{"formula": "amorphous GaF3", "case": "top Ga atom (originally bonded to 5 F) carrying 2 Cl (the surface has 2 F fewer), 1.39 nm² cell", "xc": "r2SCAN+rVV10", "remark": "a state may be metastable; one site of one small amorphous model", "Bader charge of the Ga atom [e]": 1.95, "total Bader charge of the ligands [e]": -1.06, "outward displacement of the Ga atom [Å]": 0.18, "length of the Ga atom's shortest bond to the surface [Å]": 1.85, "number of the Ga atom's remaining bonds to the surface": 3}
{"formula": "fluorinated β-phase Ga₂O₃(010) with 11.6 F per square nanometre", "case": "top Ga atom (originally bonded to 3 F and 2 O) carrying 1 CH3COO (the surface has 1 F fewer), A = 1.37 nm² per surface cell", "xc": "r2SCAN+rVV10", "remark": "the surface is metastable, as it has a lower form", "Bader charge of the Ga atom [e]": 2.12, "total Bader charge of the ligands [e]": -0.60, "outward displacement of the Ga atom [Å]": 0.17, "length of the Ga atom's shortest bond to the surface [Å]": 1.91, "number of the Ga atom's remaining bonds to the surface": 5}